DFT results

monoclinic ordered Sn0.25Si0.75O2 (C2/m) by r2SCAN -> density 5.216 g/cm³, mean distance to the nearest neighbour 1.804 Å, lattice constant a 8.559 Å, lattice constant b 5.666 Å, lattice constant c 4.347 Å, β of the conventional cell 91.71 °
orthorhombic GeSn3PO7 (Pmm2), middle dopant pair by PET-OMat-S+D3(BJ) (machine-learned potential) -> interaction energy of the pair (negative for attraction) -1.268 eV